* amorphous In-Ga-Zn oxide (In:Ga:Zn = 5:1:6), Ga atom (bonded to 4 O; 2.67 Å from the defect) at interstitial H (charge +1; as a hydroxyl; nearest metals Zn at 2.4 Å, Zn at 2.4 Å, In at 2.6 Å, Ga at 2.7 Å and In at 2.9 Å): HSE06 on r2SCAN geometries (remark: such values missed their lab check; a learned potential made the glass) quadrupole coupling C_Q of ⁷¹Ga 8.0 MHz
* indium gallium oxide (amorphous, 1 In per 2 Ga), Ga atom (bonded to 4 O; 3.85 Å from the defect) at an O vacancy (charge +2; the missing O was bonded to 3 Ga; nearest metals Ga at 1.8 Å, Ga at 2.1 Å, Ga at 2.8 Å, In at 3.1 Å and Ga at 3.5 Å): DFT (r2SCAN) (remark: such values missed their lab check; a learned potential made the glass) quadrupole coupling C_Q of ⁷¹Ga -19.4 MHz, field-gradient asymmetry η 0.41
* Ga₂O₃ with an amorphous structure, Ga atom (bonded to 4 O; 2.75 Å from the defect) at an O vacancy (charge +2; the missing O was bonded to 3 Ga; nearest metals Ga at 1.9 Å, Ga at 2.4 Å, Ga at 2.7 Å, Ga at 3.0 Å and Ga at 3.2 Å): HSE06 on r2SCAN geometries (remark: such values missed their lab check; a learned potential made the glass) quadrupole coupling C_Q of ⁷¹Ga -9.9 MHz
* amorphous In-Ga-Zn oxide (In:Ga:Zn = 2:3:1), Ga atom (bonded to 4 O; 3.57 Å from the defect) at an O vacancy holding two H (charge 0; as two H on metals; the missing O was bonded to 1 In, 2 Ga and 1 Zn; nearest metals Ga at 2.0 Å, Ga at 2.2 Å, In at 2.3 Å, Zn at 2.8 Å and Ga at 3.4 Å): HSE06 on r2SCAN geometries (remark: such values missed their lab check; a learned potential made the glass) quadrupole coupling C_Q of ⁷¹Ga -8.9 MHz
* gallium zinc oxide (amorphous, 5 Ga per 1 Zn), Ga atom (bonded to 4 O; 3.90 Å from the defect) at interstitial H (charge +1; as a hydroxyl; nearest metals Ga at 2.3 Å, Ga at 2.8 Å, Ga at 2.9 Å, Zn at 2.9 Å and Ga at 3.1 Å): LAK on r2SCAN geometries (remark: such values missed their lab check; a learned potential made the glass) quadrupole coupling C_Q of ⁷¹Ga -19.5 MHz
* gallium zinc oxide (amorphous, 1 Ga per 1 Zn), Ga atom (bonded to 4 O; 3.40 Å from the defect) at an O vacancy (charge 0; the missing O was bonded to 1 Ga and 2 Zn; nearest metals Ga at 1.4 Å, Zn at 1.5 Å, Zn at 1.8 Å, Ga at 3.3 Å and Ga at 3.4 Å): HSE06 on r2SCAN geometries (remark: such values missed their lab check; a learned potential made the glass) quadrupole coupling C_Q of ⁷¹Ga 14.0 MHz
* amorphous InGaZnO4 of low density (5.53 g/cm³), Ga atom (bonded to 4 O; 3.26 Å from the defect) at interstitial H (charge +1; as a hydroxyl; nearest metals In at 2.7 Å, In at 2.8 Å, In at 3.0 Å, Ga at 3.2 Å and Ga at 3.3 Å): DFT (r2SCAN) (remark: such values missed their lab check; a learned potential made the glass; includes a lasting rearrangement of the glass) quadrupole coupling C_Q of ⁷¹Ga 17.3 MHz, field-gradient asymmetry η 0.62
* amorphous In-Ga oxide (In:Ga = 1:5), Ga atom (bonded to 4 O; 2.86 Å from the defect) at an O vacancy (charge 0; the missing O was bonded to 1 In and 2 Ga; nearest metals Ga at 1.4 Å, In at 2.0 Å, Ga at 2.7 Å, Ga at 2.9 Å and Ga at 3.3 Å): HSE06 on r2SCAN geometries (remark: such values missed their lab check; a learned potential made the glass) quadrupole coupling C_Q of ⁷¹Ga 26.9 MHz
* gallium zinc oxide (amorphous, 2 Ga per 1 Zn), Ga atom (bonded to 4 O; 2.47 Å from the defect) at interstitial H (charge -1; as a hydroxyl; nearest metals Ga at 2.5 Å, Zn at 2.5 Å, Zn at 2.5 Å, Ga at 3.0 Å and Ga at 3.0 Å): DFT (r2SCAN) (remark: such values missed their lab check; a learned potential made the glass; metals trap two of the electrons; includes a lasting rearrangement of the glass; the sign means little, as η is near 1) quadrupole coupling C_Q of ⁷¹Ga 12.7 MHz, field-gradient asymmetry η 0.97
* indium gallium oxide (amorphous, 1 In per 1 Ga), Ga atom (bonded to 5 O; 3.39 Å from the defect) at an O vacancy holding one H (charge +1; as H on metal; the missing O was bonded to 1 In and 2 Ga; nearest metals Ga at 1.6 Å, In at 2.2 Å, Ga at 2.8 Å, In at 3.4 Å and Ga at 3.6 Å): HSE06 on r2SCAN geometries (remark: such values missed their lab check; a learned potential made the glass; includes a lasting rearrangement of the glass) quadrupole coupling C_Q of ⁷¹Ga 19.4 MHz
* amorphous Ga-Zn oxide (Ga:Zn = 1:5), Ga atom (with a share of the trapped electrons; neighbours O at 1.89, 1.91 and 1.92 Å; nearest metal Zn at 2.68 Å; 1.46 Å from the defect) at an O vacancy (charge 0; the missing O was bonded to 1 Ga and 2 Zn; nearest metals Ga at 1.5 Å, Zn at 1.5 Å, Zn at 1.8 Å, Ga at 3.1 Å and Zn at 3.2 Å): HSE06 on r2SCAN geometries (remark: such values missed their lab check; a learned potential made the glass) quadrupole coupling C_Q of ⁷¹Ga -16.7 MHz, field-gradient asymmetry η 0.50
* gallium zinc oxide (amorphous, 1 Ga per 2 Zn), Ga atom (with a share of the trapped electrons; neighbours O at 1.98, 1.98 and 2.12 Å; nearest metal Ga at 3.11 Å; 2.49 Å from the defect) at interstitial H (charge -1; as a hydroxyl; nearest metals Zn at 2.5 Å, Ga at 2.5 Å, Zn at 2.6 Å, Ga at 2.7 Å and Zn at 2.8 Å): LAK on r2SCAN geometries (remark: such values missed their lab check; a learned potential made the glass; it may ionize in a larger cell; metals trap two of the electrons, and in HSE06 such forms are almost never as stable as charge +1; the sign means little, as η is near 1) quadrupole coupling C_Q of ⁷¹Ga -20.7 MHz, field-gradient asymmetry η 0.98
* amorphous mixed oxide of indium, gallium and zinc in the atomic proportions 3:2:1, Ga atom (neighbours O at 1.84, 1.87, 1.87 and 1.89 Å; nearest metal Ga at 3.15 Å; 1.72 Å from the defect) at an O vacancy (charge +2; the missing O was bonded to 1 In and 2 Ga; nearest metals Ga at 1.7 Å, In at 2.4 Å, Ga at 2.9 Å, Ga at 3.0 Å and In at 3.4 Å): LAK on r2SCAN geometries (remark: such values missed their lab check; a learned potential made the glass; includes a lasting rearrangement of the glass; the sign means little, as η is near 1) quadrupole coupling C_Q of ⁷¹Ga -9.4 MHz, field-gradient asymmetry η 0.94
* amorphous mixed oxide of indium, gallium and zinc in the atomic proportions 3:1:1, Ga atom (bonded to 4 O; to 5 O without the defect; 3.91 Å from the defect) at an O vacancy (charge 0; the missing O was bonded to 2 In and 2 Zn; nearest metals In at 1.6 Å, In at 1.8 Å, Zn at 2.3 Å, Zn at 2.5 Å and Zn at 3.2 Å): LAK on r2SCAN geometries (remark: such values missed their lab check; a learned potential made the glass; includes a lasting rearrangement of the glass) quadrupole coupling C_Q of ⁷¹Ga -27.2 MHz
* amorphous mixed oxide of indium, gallium and zinc in the atomic proportions 1:4:1, Ga atom (bonded to 5 O; 2.86 Å from the defect) at an O vacancy holding two H (charge 0; as two H on metals; the missing O was bonded to 1 In, 1 Ga and 1 Zn; nearest metals Zn at 2.1 Å, Ga at 2.2 Å, In at 2.6 Å, Ga at 2.8 Å and Zn at 3.1 Å): LAK on r2SCAN geometries (remark: such values missed their lab check; a learned potential made the glass) quadrupole coupling C_Q of ⁷¹Ga -12.2 MHz
* indium gallium oxide (amorphous, 2 In per 1 Ga), Ga atom (neighbours O at 1.83, 1.83 and 1.84 Å; H at 1.57 Å; nearest metal In at 3.21 Å; 1.58 Å from the defect) at interstitial H (charge -1; as H on metal; nearest metals Ga at 1.6 Å, In at 2.1 Å, In at 2.6 Å, In at 3.2 Å and In at 3.5 Å): HSE06 on r2SCAN geometries (remark: such values missed their lab check; a learned potential made the glass; usually not the lowest form at this charge) quadrupole coupling C_Q of ⁷¹Ga 10.2 MHz, field-gradient asymmetry η 0.38